Simulation summary

Formula & System & Method & Remark & Result \\
\hline
Si(100) 2×1 with both atoms of every dimer bearing one Cl & etch step (*Si)SiCl3 → *SiCl + SiCl2(g) (SiCl2 leaving; once the site has reacted with 2 Cl2), cell area 1.18 nm² & r²SCAN+rVV10 & this method missed its lab check on desorption; includes the strain of a crowded layer & ΔE$_{rxn}$ (to separated products) 0.81 eV; desorption energy of the volatile product 0.16 eV \\
gas-phase reaction BMe2(OiPr) → BMe2(OH) + propene & - & PBE0-D3(BJ) & not checked against measurements & reaction enthalpy change, ΔH$_{rxn}$ (298 K) 69.7 kJ mol⁻¹; reaction entropy at 298 K and 1 bar 174 J/(mol K) \\
T-phase (P4mm) BaTiO$_{3}$ (001) layer between two grounded Pt (001) contacts & 25 cation planes thick, ending in TiO2, fcc Pt strained to fit the film, abrupt single-domain model & RPBE on r²SCAN+rVV10 geometries & not checked against measurements; carriers spilled into the film in r2SCAN+rVV10, so barriers and fields reflect a pinned band edge, not the interface & internal electric field along the film normal (positive along the polarization) -1.1 MV/cm \\
amorphous SiO2 with 4.1 OH per nm² & inhibitor layer of octylphosphonic acid (bound by OctPO3H2 + OH* → PC8H18O3* + H2O), 1.45 nm² cell, 0.7 molecules per nm² & r²SCAN+rVV10 & one patch of a glass that a learned potential made; the slab has a lower form & mean d_O-Si at the adsorbate-surface interface 1.64 Å; average total Bader charge of the largest chemisorbed fragment of a molecule -0.82 e; Δμ$_{z}$ of the cell relative to the uninhibited surface, with z along the outward normal and positive meaning positive end outward 0.20 e Å \\
WC-type TaN & diffusion of the Mn$_\text{Ta}$-V$_\text{Ta}$ complex, path: the lowest for long-range travel within one plane & RPBE & not checked against measurements & migration energy 2.99 eV; ΔV$_{m}$ (> 0 if the migration barrier rises under compression) 3.2 Å3; slope of migration energy vs. tensile biaxial strain in the (001) plane -157 meV/%; (∂E$_{m}$/∂ε)_min over orientations, uniaxial stress along [100], tension positive -101 meV/%; (∂E$_{m}$/∂ε)_max over orientations, uniaxial stress along [100], tension positive 35 meV/% \\
GaAs & carbon–vacancy defect pair (CAs–VAs), charge-state-specific ground-state geometry & DD-r²SCAN & - & P$_{min}$ (q = 0), lowest principal value of the elastic dipole tensor P$_{ij}$ (P > 0 for expansion) -24.2 eV; middle principal value of the elastic dipole tensor P$_{ij}$ at q = 0 (positive = expands the crystal) -14.2 eV; largest eigenvalue of the defect force-dipole tensor at charge 0 (positive when the defect expands the lattice) -10.2 eV \\
Y-substituted wurtzite Al$_{0.67}$Sc$_{0.33}$N (8.33% cation-site substitution) & (0001) film, +2% biaxial strain, one Al$_{28}$Sc$_{16}$Y$_{4}$N$_{48}$ SQS & r²SCAN+rVV10 & - & effective coordination number of N 3.7; average bond length of N 1.987 Å \\
interstitially incorporated H$_{2}$ molecule in amorphous gallium-zinc oxide (Ga:Zn molar ratio of 1:1) & mean for sites next to voids, Fermi energy at the conduction band edge, with respect to gaseous H$_{2}$ & DD-PBE0 & a learned potential made the glass; not checked against measurements & E$_{f}$(intact H$_{2}$, q = 0) 0.21 eV \\